Simulation summary

crystal & case & method & remark & result \\
\hline
HF-containing peracetic acid (aq) oxidation of the Ge-Si bond of GeH$_{3}$-SiH$_{3}$ (SiGe cluster model) & 3 more explicit waters, c(etchant) = 1 mol/L, etchant preassembled, oxidation in one step & ωB97M-V/SMD//B3LYP-D4 & this method missed its lab check & ΔE$_{elec}$ of the reactant complex vs. separated reactants -21.5 kJ mol⁻¹; electronic energy of the transition state relative to the separated reactants (Ge-O forms, Si-O forms, Ge-Si breaks, O-O breaks and H transfer) 72.5 kJ/mol; electronic energy of the post-reaction complex with respect to the separated reactants -466.1 kJ mol⁻¹ \\
the aqueous cleavage of the Si-N bond of Si(OPO(OH)2)(OH)2-NHSiH3 (a cluster model of nitride in phosphoric acid) by HF with HCl & 3 further explicit waters, etchant at 1 mol/L, its parts already together, associative path & ωB97M-V/SMD//B3LYP-D4 & this method missed its lab check & ΔE$_{elec}$ of the reactant complex vs. separated reactants -82.2 kJ mol⁻¹; ΔE$_{el}$(separated reactants → TS1, Si–F formation + H transfer) -76.0 kJ mol⁻¹; adduct-intermediate electronic energy measured from the reactants at infinite separation -137.9 kJ mol⁻¹; relative electronic energy of TS2 (Si-N scission, separated reactants as zero) -112.8 kJ mol⁻¹; electronic energy of the post-reaction complex with respect to the separated reactants -169.3 kJ mol⁻¹ \\
the aqueous oxidation of the Si-Si bond of SiH2(SiH3)-SiH3 (a cluster model of silicon) by HO2⁻ & no further explicit waters, etchant at 1 mol/L, multistep oxidation & ωB97M-V/SMD//B3LYP-D4 & this method missed its lab check; with so few waters the separated reactants lie too high, so the etchant seems too reactive & ΔE$_{elec}$ of the reactant complex vs. separated reactants -10.9 kJ mol⁻¹; electronic energy of the first intermediate relative to the separated reactants (with the bond whole) -54.6 kJ/mol; electronic energy of the second transition state relative to the separated reactants (Si-O forms and Si-O breaks) -27.8 kJ/mol; E$_{elec}$ rel. to isolated reactants (2nd intermediate, adduct) -52.3 kJ mol⁻¹; electronic energy of the third transition state relative to the separated reactants (Si-O forms, Si-Si breaks and O-O breaks) -16.3 kJ/mol; electronic energy of the post-reaction complex with respect to the separated reactants -555.2 kJ mol⁻¹ \\
the aqueous cleavage of the Nb-N bond of NbO(OH)2-NHNbO(OH)2 (a cluster model of the oxidised surface of a nitride of Nb) by HF with H3O⁺ & 3 further explicit waters, etchant at 1 mol/L, its parts already together, a path on which the metal first binds the new group & ωB97M-V/SMD//B3LYP-D4 & this method missed its lab check; includes the metal's uptake of water; the metal may hold too few waters; forms with a further bridge, which can be much lower, were left out & ΔE$_{elec}$ of the reactant complex vs. separated reactants -183.8 kJ mol⁻¹; ΔE$_{el}$(separated reactants → TS1, Nb–F formation + H transfer) -167.5 kJ mol⁻¹; relative electronic energy of TS2 (Nb-N scission, separated reactants as zero) -188.1 kJ mol⁻¹ \\
Si–N bond rupture upon H$_{3}$PO$_{4}$ attack on the silicon nitride model compound Si(OH)$_{3}$-NHSiH$_{3}$ in aqueous media & with 6 extra explicit water molecules and 1 M etchant, via an associative route & ωB97M-V/SMD//B3LYP-D4 & this method missed its lab check & ΔE$_{elec}$ of the reactant complex vs. separated reactants -55.9 kJ mol⁻¹; ΔE$_{elec}$ of TS1 (Si-O formation) vs. separated reactants -43.0 kJ mol⁻¹; adduct-intermediate electronic energy measured from the reactants at infinite separation -84.1 kJ mol⁻¹; relative electronic energy of TS2 (Si-N scission, separated reactants as zero) -60.4 kJ mol⁻¹; electronic energy of the post-reaction complex with respect to the separated reactants -105.2 kJ mol⁻¹ \\
aqueous reaction in which H$_{2}$O$_{2}$ combined with HCl oxidizes the silicon–silicon bond of SiH(OH)$_{2}$-SiH$_{3}$ (a molecular model of silicon) & microsolvated by 3 additional waters, 1 M etchant with its components preassociated, oxidation via a stepwise route & ωB97M-V/SMD//B3LYP-D4 & this method missed its lab check & ΔE$_{elec}$ of the reactant complex vs. separated reactants -48.1 kJ mol⁻¹; relative electronic energy of TS1 (Si–O formation and 2 H transfers, separated reactants taken as zero) 4.4 kJ mol⁻¹; adduct-intermediate electronic energy measured from the reactants at infinite separation -16.5 kJ mol⁻¹; electronic energy of the second transition state relative to the separated reactants, Si-O forms, Si-Si breaks, O-O breaks and H transfer 37.9 kJ mol⁻¹; electronic energy of the post-reaction complex with respect to the separated reactants -608.9 kJ mol⁻¹ \\
breaking of the Si–C bond in Si(OH)$_{3}$-CH$_{2}$SiH$_{3}$ (model cluster for SiC or SiCO) by aqueous HF & dissociative mechanism, 6 additional explicit waters, etchant concentration 1 mol/L & ωB97M-V/SMD//B3LYP-D4 & this method missed its lab check & ΔE$_{elec}$ of the reactant complex vs. separated reactants -53.3 kJ mol⁻¹; H-transfer TS1 electronic energy relative to the reactant asymptote 95.6 kJ mol⁻¹; electronic energy of the first intermediate relative to the separated reactants (with the bond whole) 83.0 kJ/mol; electronic energy of transition state 2, where the silicon–carbon bond breaks and 2 hydrogen transfers occur, relative to infinitely separated reactants 95.6 kJ mol⁻¹; electronic energy of the second intermediate relative to the separated reactants (with the bond broken and nothing in its place) 72.9 kJ/mol; electronic energy of the post-reaction complex with respect to the separated reactants -153.1 kJ mol⁻¹ \\
aqueous cleavage of the Si-O bond of Si(OH)3-OGe(OH)3 (a cluster model of SiGe's oxide) by HO2⁻ (keeping its O-O bond) & with 3 extra explicit water molecules and 1 M etchant, via an associative route & ωB97M-V/SMD//B3LYP-D4 & this method missed its lab check & ΔE$_{elec}$ of the reactant complex vs. separated reactants -97.4 kJ mol⁻¹; ΔE$_{elec}$ of TS1 (Si-O formation) vs. separated reactants -72.1 kJ mol⁻¹; adduct-intermediate electronic energy measured from the reactants at infinite separation -88.7 kJ mol⁻¹; relative electronic energy of TS2 (Si-O scission, separated reactants as zero) -45.8 kJ mol⁻¹; electronic energy of the post-reaction complex with respect to the separated reactants -83.8 kJ mol⁻¹ \\
cleavage of the Ge–O bond by aqueous OH⁻ in the Ge(OGeH$_{3}$)$_{2}$(OH)-OGeH$_{3}$ cluster model of GeO$_{2}$ & with 3 extra explicit water molecules and 1 M etchant, via an associative route & ωB97M-V/SMD//B3LYP-D4 & this method missed its lab check & ΔE$_{elec}$ of the reactant complex vs. separated reactants -77.1 kJ mol⁻¹; relative electronic energy of TS1 (Ge–O formation and 2 H transfers, separated reactants taken as zero) -41.1 kJ mol⁻¹; adduct-intermediate electronic energy measured from the reactants at infinite separation -92.1 kJ mol⁻¹; relative electronic energy of TS2 (Ge-O scission, separated reactants as zero) -47.0 kJ mol⁻¹; electronic energy of the post-reaction complex with respect to the separated reactants -79.2 kJ mol⁻¹ \\
cleavage of the Si–O bond by aqueous F⁻ in the SiF$_{3}$-OSi(OH)$_{3}$ cluster model of SiO$_{2}$ & 1 explicit waters beyond the reactants, c(etchant) = 1 mol/L, associative & ωB97M-V/SMD//B3LYP-D4 & this method missed its lab check; with so few waters the separated reactants lie too high, so the etchant seems too reactive & ΔE$_{elec}$ of the reactant complex vs. separated reactants -73.0 kJ mol⁻¹; ΔE$_{elec}$ of TS1 (Si-F formation) vs. separated reactants -75.5 kJ mol⁻¹; electronic energy of INT1 (adduct) relative to the isolated reactants -132.1 kJ mol⁻¹; electronic energy at the second saddle point (forming Si···O bond) with the separated reactants taken as zero -114.0 kJ mol⁻¹; E$_{elec}$ rel. to isolated reactants (2nd intermediate, adduct) -131.5 kJ mol⁻¹; third-transition-state electronic energy ΔE measured from the isolated reactants (Si–O bond scission accompanied by H transfer) -60.8 kJ mol⁻¹ \\
H$_{2}$SO$_{4}$-assisted hydrolysis of the Si–N bond in the silicon nitride cluster model Si(OH)$_{3}$-NHSiH$_{3}$ in aqueous solution & 3 additional explicit water molecules, 1 M preassociated etchant, associative pathway & ωB97M-V/SMD//B3LYP-D4 & this method missed its lab check & ΔE$_{elec}$ of the reactant complex vs. separated reactants -52.3 kJ mol⁻¹ \\
the aqueous cleavage of the Cd-Se bond of Cd(OH)(H2O)2-SeH (a cluster model of CdSe) by HBr & 3 further explicit waters, etchant at 1 mol/L, its parts already together, a path on which the metal first binds the new group & ωB97M-V/SMD//B3LYP-D4 & this method missed its lab check; includes the metal's uptake of water; the metal may hold too few waters & ΔE$_{elec}$ of the reactant complex vs. separated reactants -148.3 kJ mol⁻¹; ΔE$_{elec}$ of TS1 (Cd-Br formation) vs. separated reactants -137.1 kJ mol⁻¹; ΔE$_{el}$ of the intermediate vs. separated reactants (scissile bond intact, new non-aqua ligand on the metal) -169.4 kJ mol⁻¹; relative electronic energy of TS2 (Cd-Se scission, separated reactants as zero) -115.3 kJ mol⁻¹; electronic energy of the post-reaction complex with respect to the separated reactants -118.0 kJ mol⁻¹ \\
aqueous cleavage of the Si-H bond of Si(OH)-H on an edge of a ten-atom cage cut from silicon and capped with H, as on a (100) face (a cluster model of silicon) by HF2⁻ with NH4⁺ & microsolvated by 3 additional H2O, c(preassociated etchant) = 1 mol/L, direct path without an adduct & ωB97M-V/SMD//B3LYP-D4 & this method missed its lab check & ΔE$_{elec}$ of the reactant complex vs. separated reactants -39.9 kJ mol⁻¹; TS ΔE$_{el}$ vs. isolated reactants (Si-F forming, Si-H breaking, 2 H transfers) 48.7 kJ mol⁻¹; electronic energy of the post-reaction complex with respect to the separated reactants -105.7 kJ mol⁻¹ \\
oxidation of the Si-H bond of Si(SiH$_{3}$)(OH)$_{2}$-H by peracetic acid in HF-containing aqueous solution, Si(SiH$_{3}$)(OH)$_{2}$-H modelling Si & microsolvated by 3 additional waters, 1 M etchant with its components preassociated, oxidation via a stepwise route & ωB97M-V/SMD//B3LYP-D4 & this method missed its lab check & ΔE$_{elec}$ of the reactant complex vs. separated reactants -47.0 kJ mol⁻¹; relative electronic energy of TS1 (Si–O formation and 3 H transfers, separated reactants taken as zero) 1.1 kJ mol⁻¹; adduct-intermediate electronic energy measured from the reactants at infinite separation -12.5 kJ mol⁻¹; electronic energy of the second transition state relative to the separated reactants (H-O forms, Si-H breaks, O-O breaks and 4 H transfers) 40.9 kJ/mol; electronic energy of the post-reaction complex with respect to the separated reactants -529.4 kJ mol⁻¹ \\
the aqueous cleavage of the Sc-O bond of Sc(OH)2(H2O)-OSc(OH)2(H2O) (a cluster model of Sc2O3) by HF & 3 further explicit waters, etchant at 1 mol/L, a path on which the metal first binds the new group & ωB97M-V/SMD//B3LYP-D4 & this method missed its lab check; includes the metal's uptake of water; the metal may hold too few waters; forms with a further bridge, which can be much lower, were left out & ΔE$_{elec}$ of the reactant complex vs. separated reactants -182.8 kJ mol⁻¹; ΔE$_{elec}$ of TS1 (Sc-F formation) vs. separated reactants -162.8 kJ mol⁻¹; ΔE$_{el}$ of the intermediate vs. separated reactants (scissile bond intact, new non-aqua ligand on the metal) -203.5 kJ mol⁻¹; relative electronic energy of TS2 (Sc-O scission, separated reactants as zero) -163.5 kJ mol⁻¹ \\
SiF$_{3}$–NHBH$_{2}$ + H2O (aqueous Si–N cleavage, SiBN cluster model) & 3 additional explicit water molecules, pure water, associative mechanism & ωB97M-V/SMD//B3LYP-D4 & this method missed its lab check & ΔE$_{elec}$ of the reactant complex vs. separated reactants -21.2 kJ mol⁻¹; electronic energy of INT1 (adduct) relative to the isolated reactants -42.9 kJ mol⁻¹; ΔE(TS2, 3 H transfers) relative to separated reactants 10.4 kJ mol⁻¹; E$_{elec}$ rel. to isolated reactants (2nd intermediate, adduct) -31.3 kJ mol⁻¹; electronic energy of the third transition state (Si–N bond breaking) with respect to the separated reactants -31.4 kJ mol⁻¹; electronic energy of the post-reaction complex with respect to the separated reactants -68.9 kJ mol⁻¹ \\
acidic hydrolysis of SiH$_{3}$-H with H$_{3}$O⁺ in aqueous solution (Si–H bond scission) & 1 M etchant, +3 explicit H2O, direct reaction, no adduct formed & ωB97M-V/SMD//B3LYP-D4 & this method missed its lab check; probably too high, as the hydronium must stay beside the bond & ΔE$_{elec}$ of the reactant complex vs. separated reactants -12.8 kJ mol⁻¹; TS ΔE$_{el}$ vs. isolated reactants (Si-O forming, Si-H breaking, 3 H transfers) 76.0 kJ mol⁻¹; electronic energy of the post-reaction complex with respect to the separated reactants -44.5 kJ mol⁻¹ \\
the aqueous cleavage of the Ti-O bond of Ti(OH)2F-OTi(OH)3 (a cluster model of TiO2) by HF & 3 further explicit waters, etchant at 1 mol/L, a path on which the metal first binds the new group & ωB97M-V/SMD//B3LYP-D4 & this method missed its lab check; includes the metal's uptake of water; the metal may hold too few waters; forms with a further bridge, which can be much lower, were left out & ΔE$_{elec}$ of the reactant complex vs. separated reactants -101.1 kJ mol⁻¹; ΔE$_{elec}$ of TS1 (Ti-F formation) vs. separated reactants -73.7 kJ mol⁻¹; ΔE$_{el}$ of the intermediate vs. separated reactants (scissile bond intact, new non-aqua ligand on the metal) -127.1 kJ mol⁻¹; relative electronic energy of TS2 (Ti-O scission, separated reactants as zero) -86.9 kJ mol⁻¹; electronic energy of the post-reaction complex with respect to the separated reactants -93.5 kJ mol⁻¹ \\
aqueous cleavage of the Ge-Si bond of GeH2-Si on an edge of a ten-atom cage cut from silicon and capped with H, as on a (100) face, with Si elsewhere (a cluster model of SiGe) by OH⁻ & 1 M etchant, +3 explicit H2O, direct reaction, no adduct formed & ωB97M-V/SMD//B3LYP-D4 & this method missed its lab check & ΔE$_{elec}$ of the reactant complex vs. separated reactants -25.7 kJ mol⁻¹; E$_{el}$(INT, bond broken, new group on the center) − E$_{el}$(separated reactants) 16.4 kJ mol⁻¹; ΔE$_{elec}$ of the H-transfer transition state TS2 vs. separated reactants 64.0 kJ mol⁻¹; electronic energy of the post-reaction complex with respect to the separated reactants -5.3 kJ mol⁻¹ \\
wet-chemical oxidation of the Ge-H bond in a GeH(SiH$_{3}$)$_{2}$-H cluster representing SiGe by aqueous HO$_{2}$⁻ & single-step oxidation in 1 M etchant, 3 extra water molecules treated explicitly & ωB97M-V/SMD//B3LYP-D4 & this method missed its lab check & ΔE$_{elec}$ of the reactant complex vs. separated reactants -24.1 kJ mol⁻¹; electronic energy of the post-reaction complex with respect to the separated reactants -384.4 kJ mol⁻¹ \\